DFT results

Crystal & Symmetry & Theory & Remark & Energy of mixing from Ag3O2 and Au3O2 in the R-3m structure [meV/atom] \\
\hline
Au3Ag3O4 & R-3m, #166 & SCAN & doubtful: it includes the strain energy of another functional's geometry & -4.767 \\